Calculated properties

gaseous CF2CCHC(CF2)OH | PBE0-D3(BJ) | maximum C-F bond length 1.32 Å